Computed values

compound	symmetry	theory	remark	result
CeRhPbH2	P63/mmc	r²SCAN	-	average interband contribution to Im(ε) in the 800–2500 nm range 21
C13H11ClO4	P-1	r2SCAN+rVV10 shifted to the HSE06 gap	-	direct optical absorption onset E_onset at 1 μm⁻¹ 3.52 eV; calculated onset energy in excess of the band gap Eg 0.33 eV; direct optical absorption onset E_onset at 10 μm⁻¹ 3.53 eV; coefficient of direct absorption for 589 nm light 0.00 per μm; η_max of an ideal 0.5 μm thick solar cell (direct transitions only) 1.0 %
dicobalt phosphide (Co2P)	Fm-3m	r²SCAN	metallic, and in good metals electrons carry most of the heat	ratio of bulk to shear moduli (K/G) 1.95; P-wave velocity VP 7.44 km/s; transverse sound velocity 4.10 km/s; average acoustic velocity 4.57 km/s; Debye characteristic temperature 610 K; minimum phonon thermal conductivity 1.7 W/mK
intermetallic Zr2Ir3Ga	P63/mmc	r²SCAN	-	unscreened intraband plasma energy 3.47 eV; minimum principal-axis bare plasma energy ħω_p,min 3.19 eV; energy of the lowest-lying plasmon 17.91 eV; LSPR quality factor −ε′/ε″ (λ = 633 nm) 0.06; solar absorptance at zero transmittance 40 %; light transmittance τv of a 10 nm layer 19 %
NpH3F9	Cc	r2SCAN+rVV10	-	onset of opposite-spin states below the top of the valence band 1.24 eV; energy of the other spin channel's band edge above the conduction band minimum 0.08 eV
intermetallic Sc5ZrAu4	P4/mmm	r²SCAN	-	density of electronic states at εF 0.75 per eV per atom
hafnium diantimonide (HfSb2)	Pnnm	r²SCAN	-	DOS at EF with SOC 0.16 per eV per atom
lanthanum nickel iridium germanide (La2Ni4IrGe3)	P-4m2	r²SCAN	-	incompressibility 123 GPa
hafnium zirconium titanium nitride (Hf2ZrTiN)	P4/mmm	r²SCAN	-	principal EFG component Vzz at the Hf site -28.4 ×10²¹ V/m²; EFG asymmetry parameter η at the Hf site 0.09; absolute value of eQV_zz/h at the hafnium nucleus 2318 MHz; position of the highest-frequency peak in the hafnium NQR spectrum 496 MHz; principal EFG component Vzz at the Zr site 3.12 ×10²¹ V/m²; EFG asymmetry parameter η at the Zr site 0.00
chromium tantalum fluoride (CrTa2F12)	P-1	r2SCAN+U+rVV10	-	electron effective mass 18.00 m₀
intermetallic NiIr3Zn4	I4/mmm	r²SCAN	-	ratio of absorption cross-section to particle volume for a small sphere suspended in water at wavelengths of 400 to 700 nm 19 μm²/μm³; ratio of absorption cross-section to particle volume for a small sphere suspended in water at wavelengths of 700 to 1350 nm 6.2 μm²/μm³
Y8As4PS3	R-3m	r²SCAN	-	reflectivity at 450 nm 29 %; reflectivity at 550 nm 24 %; reflectivity at 633 nm 21 %; reflectivity at 650 nm 19 %